DFT results

At the r2SCAN+rVV10 level, ZnCoS2 in Pmc21, #26 shows a bulk modulus of 79 GPa.
At the DFT-r2SCAN level, MoGeSi in P3212, #153 shows a volumetric mass density of 7.70 g/cm³, a ΔE vs. competing phases of 101 meV atom⁻¹ and an energy of cohesion of 4.94 eV per atom.
At the DFT-r2SCAN level, TaWReBe in F-43m, #216 shows a modulus of rigidity of 25 GPa and a Young modulus of 72 GPa.
At the DFT-r2SCAN level, calcium titanate in Pca21, #29 shows a total magnetic moment per atom of 0.00 μ_B/atom.